Task: estimate the scalar-relativistic r2SCAN result for a free pair of neutral germanium and thallium atoms (lowest of the calculated electronic states).
Answer: E(HOMO) at a distance of 1.4 Å -5.26 eV, E(HOMO) at a distance of 1.5 Å -5.12 eV, E(HOMO) at a distance of 1.6 Å -4.98 eV, E(HOMO) at a distance of 1.8 Å -4.73 eV, E(HOMO) at a distance of 2 Å -4.37 eV and E(HOMO) at a distance of 2.2 Å -4.61 eV

Task: estimate the scalar-relativistic r2SCAN result for a free pair of neutral hafnium and platinum atoms (lowest of the calculated electronic states).
Answer: E(HOMO) at a distance of 1.6 Å -3.85 eV, E(HOMO) at a distance of 1.8 Å -4.01 eV and E(HOMO) at a distance of 2 Å -4.21 eV

Q: What does scalar-relativistic r2SCAN give for a free pair of neutral sulfur and potassium atoms (lowest of the calculated electronic states)?
A: The E(HOMO) at a distance of 0.45 Å is -1.53 eV, the E(HOMO) at a distance of 0.5 Å is -1.87 eV, the E(HOMO) at a distance of 0.6 Å is -2.64 eV, the E(HOMO) at a distance of 0.7 Å is -3.78 eV, the E(HOMO) at a distance of 0.8 Å is -3.21 eV and the E(HOMO) at a distance of 0.9 Å is -2.48 eV.

Q: What does scalar-relativistic r2SCAN give for an isolated pair of neutral S and Cr atoms (lowest electronic state found)?
A: The E(HOMO) at a distance of 0.5 Å is -4.60 eV, the E(HOMO) at a distance of 0.6 Å is -6.03 eV, the E(HOMO) at a distance of 0.7 Å is -5.81 eV, the E(HOMO) at a distance of 0.8 Å is -5.27 eV, the E(HOMO) at a distance of 0.9 Å is -4.62 eV and the E(HOMO) at a distance of 1 Å is -3.63 eV.

Task: estimate the scalar-relativistic r2SCAN result for a free pair of neutral sodium and potassium atoms (lowest of the calculated electronic states).
Answer: E(HOMO) at a distance of 2.6 Å -3.01 eV and E(HOMO) at a distance of 2.8 Å -2.95 eV

Q: What does scalar-relativistic r2SCAN give for a free pair of neutral hydrogen and indium atoms (lowest of the calculated electronic states)?
A: The E(HOMO) at a distance of 0.6 Å is -4.05 eV, the E(HOMO) at a distance of 0.7 Å is -3.94 eV, the E(HOMO) at a distance of 0.8 Å is -3.82 eV, the E(HOMO) at a distance of 0.9 Å is -3.91 eV, the E(HOMO) at a distance of 1 Å is -4.04 eV and the E(HOMO) at a distance of 1.1 Å is -4.19 eV.

Q: What does scalar-relativistic r2SCAN give for a free pair of neutral lithium and strontium atoms (lowest of the calculated electronic states)?
A: The E(HOMO) at a distance of 1.4 Å is -2.76 eV, the E(HOMO) at a distance of 1.5 Å is -2.77 eV, the E(HOMO) at a distance of 1.6 Å is -2.76 eV, the E(HOMO) at a distance of 1.8 Å is -3.52 eV, the E(HOMO) at a distance of 2 Å is -3.26 eV and the E(HOMO) at a distance of 2.2 Å is -2.95 eV.

Task: estimate the scalar-relativistic r2SCAN result for a free pair of neutral boron and niobium atoms (lowest of the calculated electronic states).
Answer: E(HOMO) at a distance of 0.125 Å -4.52 eV, E(HOMO) at a distance of 0.15 Å -4.59 eV, E(HOMO) at a distance of 0.2 Å -4.70 eV, E(HOMO) at a distance of 0.25 Å -4.27 eV, E(HOMO) at a distance of 0.3 Å -4.15 eV and E(HOMO) at a distance of 0.35 Å -4.07 eV

Q: What does scalar-relativistic r2SCAN give for a free pair of neutral lithium and nickel atoms (lowest of the calculated electronic states)?
A: The E(HOMO) at a distance of 0.07 Å is -3.53 eV, the E(HOMO) at a distance of 0.1 Å is -3.39 eV, the E(HOMO) at a distance of 0.125 Å is -3.32 eV, the E(HOMO) at a distance of 0.15 Å is -3.29 eV, the E(HOMO) at a distance of 0.2 Å is -3.27 eV and the E(HOMO) at a distance of 0.25 Å is -3.28 eV.

Task: estimate the scalar-relativistic r2SCAN result for a free pair of neutral copper and rubidium atoms (lowest of the calculated electronic states).
Answer: E(HOMO) at a distance of 2 Å -3.50 eV, E(HOMO) at a distance of 2.2 Å -3.56 eV and E(HOMO) at a distance of 2.4 Å -3.58 eV

Q: What does scalar-relativistic r2SCAN give for a free pair of neutral thallium and lead atoms (lowest of the calculated electronic states)?
A: The E(HOMO) at a distance of 1 Å is -1.97 eV, the E(HOMO) at a distance of 1.1 Å is -4.27 eV, the E(HOMO) at a distance of 1.2 Å is -6.39 eV, the E(HOMO) at a distance of 1.3 Å is -5.90 eV, the E(HOMO) at a distance of 1.4 Å is -5.44 eV and the E(HOMO) at a distance of 1.5 Å is -5.14 eV.

Task: estimate the scalar-relativistic r2SCAN result for a free pair of neutral palladium and cadmium atoms (lowest of the calculated electronic states).
Answer: E(HOMO) at a distance of 2.4 Å -4.46 eV

Q: What does scalar-relativistic r2SCAN give for a free pair of neutral xenon and thallium atoms (lowest of the calculated electronic states)?
A: The E(HOMO) at a distance of 2.6 Å is -2.63 eV, the E(HOMO) at a distance of 2.8 Å is -2.67 eV, the E(HOMO) at a distance of 3 Å is -2.72 eV, the E(HOMO) at a distance of 3.25 Å is -2.77 eV and the E(HOMO) at a distance of 3.5 Å is -2.81 eV.

Q: What does scalar-relativistic r2SCAN give for a free pair of neutral strontium and rhodium atoms (lowest of the calculated electronic states)?
A: The E(HOMO) at a distance of 0.3 Å is -2.47 eV, the E(HOMO) at a distance of 0.35 Å is -2.42 eV, the E(HOMO) at a distance of 0.4 Å is -2.46 eV, the E(HOMO) at a distance of 0.45 Å is -2.22 eV, the E(HOMO) at a distance of 0.5 Å is -3.13 eV and the E(HOMO) at a distance of 0.6 Å is -2.58 eV.

Q: What does scalar-relativistic r2SCAN give for an isolated pair of neutral Ni and Re atoms (lowest electronic state found)?
A: The E(HOMO) at a distance of 1.4 Å is -4.51 eV, the E(HOMO) at a distance of 1.5 Å is -4.49 eV, the E(HOMO) at a distance of 1.6 Å is -4.50 eV, the E(HOMO) at a distance of 1.8 Å is -4.54 eV and the E(HOMO) at a distance of 2 Å is -4.46 eV.

Task: estimate the scalar-relativistic r2SCAN result for an isolated pair of neutral K and Pt atoms (lowest electronic state found).
Answer: E(HOMO) at a distance of 0.7 Å -2.74 eV, E(HOMO) at a distance of 0.8 Å -3.31 eV, E(HOMO) at a distance of 0.9 Å -3.42 eV, E(HOMO) at a distance of 1 Å -3.47 eV, E(HOMO) at a distance of 1.1 Å -3.48 eV and E(HOMO) at a distance of 1.2 Å -3.46 eV